Computed values

vacuum-separated ZrO2 (112) slab containing 8 cation planes and constructed from the tetragonal structure (space group P42/nmc), reference cell for hkl: 3.6 × 3.6 × 5.2 Å, O → NH substitutions per face: 1 per 37 Å² by r2SCAN+rVV10 (remark: not checked against measurements; sensitive to the arrangement of H; the k-mesh can miss a band edge) => mean electron affinity of the two faces 1.95 eV, computed E_gap (counting any surface states) 3.96 eV
a free-standing (112) film of 7 cation layers cut from tetragonal (P42/nmc) HfO2, indexed on a 3.6 × 3.6 × 5.2 Å cell, bare by r2SCAN+rVV10 (remark: not checked against measurements; the k-mesh can miss a band edge) => depth of the bulk conduction band minimum below the mean vacuum level of the two faces 2.04 eV
vacuum-separated Hf0.5Zr0.5O2 (100) slab containing 8 cation planes and constructed from the tetragonal structure (space group P42/nmc), indexing cell: 3.6 × 3.6 × 5.2 Å, cation order: alternating Hf/Zr planes, adsorbates: none by r2SCAN+rVV10 (remark: not checked against measurements; it may have no barrier to the lower form; only metastable; the k-mesh can miss a band edge) => mean electron affinity of the two faces 2.61 eV, computed E_gap (counting any surface states) 3.65 eV
a free-standing (110) film of 10 cation layers cut from rock salt (Fm-3m) AlN, 2×2 cell, with 2 H2O taken up on each face per 46 Å² cell by r2SCAN+rVV10 (remark: not checked against measurements; sensitive to the arrangement of H; the k-mesh can miss a band edge) => depth of the bulk conduction band minimum below the mean vacuum level of the two faces -1.66 eV
a free-standing (111) film of 5 cation layers cut from cubic (fluorite, Fm-3m) CeO2, with 3 HF taken up on each face per 51 Å² cell by one-shot HSE06 on r2SCAN+rVV10 orbitals and geometries (remark: not checked against measurements; sensitive to the arrangement of H; one-shot gaps come out too wide in this compound; the k-mesh can miss a band edge) => mean electron affinity of the two faces 4.05 eV, computed E_gap (counting any surface states) 4.46 eV